Calculations on an Al atom (bonded to 5 O at 1.80 to 2.00 Å; bonded to the added O; 3.5 Å into the amorphous Al2O3 from the interface) at interstitial O (charge -2; 1.8 Å into the amorphous Al2O3 from the interface) in a stack of amorphous Al2O3 on an amorphous InGaZnO4 substrate with HSE06 ΔSCF (remark: atoms' shifts narrowly missed their lab check; one small model of the interface; includes a wider rearrangement of the stack; atoms move off their sites; the frozen core made Al's shifts 12% off in test molecules) yield an Al 2p core-level shift (CLS) referenced to the same atom in the defect-free cell of -0.21 eV. Calculations on an Al atom (bonded to 1 H at 1.68 Å and 4 O at 1.78 to 1.96 Å; bonded to the added H; 1.6 Å into the amorphous Al2O3 from the interface) at interstitial H (charge -1; 2.2 Å into the amorphous Al2O3 from the interface) in a stack of amorphous Al2O3 on amorphous SiO2 with HSE06 ΔSCF (remark: atoms' shifts narrowly missed their lab check; one small model of the interface; includes a wider rearrangement of the stack; the frozen core made Al's shifts 12% off in test molecules) yield an Al 2p chemical shift from the average binding energy in the bulk-like region of the amorphous Al2O3 in the absence of the defect of -0.18 eV. Calculations on Ge on Al's site next to Hf on Al's site in alpha-Al2O3 in R-3c (charge -2, atom: Al with 3 O at 1.79 Å, 2.5 Å from the defect) with r²SCAN ΔSCF (remark: such values missed their lab check, which had only other elements) yield an Al 2p XPS chemical shift relative to the defect-free host of -1.36 eV, an initial-state contribution to the Al 2p core-level shift relative to the perfect crystal of -0.88 eV and a core-hole screening component of the aluminum 2p XPS chemical shift vs. the defect-free crystal of -0.48 eV. Calculations on an Al atom (bonded to 4 O at 1.74 to 1.78 Å; 2.2 Å from the defect's centre; 0.1 Å into the amorphous InGa3Zn2O8 from the interface) at an O vacancy (charge 0; 0.2 Å into the amorphous InGa3Zn2O8 from the interface) in a stack of amorphous Al2O3 on an amorphous InGa3Zn2O8 substrate with HSE06 ΔSCF (remark: atoms' shifts narrowly missed their lab check; one small model of the interface; the frozen core made Al's shifts 12% off in test molecules) yield an Al 2p core-level shift (CLS) referenced to the same atom in the defect-free cell of -0.09 eV. With r²SCAN ΔSCF on HSE06 geometries, we obtain for an Al atom (bonded to 5 O at 1.80 to 2.01 Å; 3.2 Å from the defect's centre; 1.8 Å into the amorphous Al2O3 from the interface) at an O vacancy (charge +2; 2.1 Å into the amorphous Al2O3 from the interface) in a stack of amorphous Al2O3 on amorphous In3GaZn2O8 (remark: atoms' shifts narrowly missed their lab check; one small model of the interface; includes a wider rearrangement of the stack; atoms move off their sites; the frozen core made Al's shifts 12% off in test molecules) an Al 2p chemical shift from the average binding energy in the bulk-like region of the amorphous Al2O3 in the absence of the defect of 0.66 eV. With r²SCAN ΔSCF on HSE06 geometries, we obtain for an Al atom (bonded to 4 N at 1.80 to 2.00 Å; 1.8 Å from the defect's centre; 1.3 Å into the Al0.25Ga0.75N from the interface at the N face (000-1) of Al0.25Ga0.75N) at an N dangling bond (backed by two Al and one Ga) (charge -1; 0.9 Å into the Al0.25Ga0.75N from the interface at the N face (000-1) of Al0.25Ga0.75N) in a stack of Al0.25Ga0.75N with Si3N4 films on its polar faces (remark: atoms' shifts narrowly missed their lab check; one small model of the interface; the frozen core made Al's shifts 12% off in test molecules) an Al 2p CLS vs. the mean BE in the defect-free Al0.25Ga0.75N interior of -0.40 eV. Calculations on an Al atom (bonded to 4 O at 1.71 to 1.72 Å; 2.2 Å from the defect's centre; 1.5 Å into the amorphous Al2O3 from the interface) at an O vacancy (charge +2; 2.0 Å into the amorphous Al2O3 from the interface) in a stack of amorphous ZrO2 on an amorphous Al2O3 substrate with HSE06 ΔSCF (remark: atoms' shifts narrowly missed their lab check; one small model of the interface; includes a wider rearrangement of the stack; the frozen core made Al's shifts 12% off in test molecules) yield an Al 2p core-level shift (CLS) referenced to the same atom in the defect-free cell of 0.24 eV. Calculations on Y on the Al site neighboring a H interstitial in aluminum nitride AlN (charge -1, atom: Al with 1 H at 1.76 Å and 4 N at 1.88 to 1.96 Å, 1.8 Å from the defect) with r²SCAN ΔSCF (remark: such values missed their lab check, which had only other elements) yield an Al 2p XPS chemical shift relative to the defect-free host of -0.81 eV, an initial-state contribution to the Al 2p core-level shift relative to the perfect crystal of -0.72 eV and a core-hole screening component of the aluminum 2p XPS chemical shift vs. the defect-free crystal of -0.09 eV.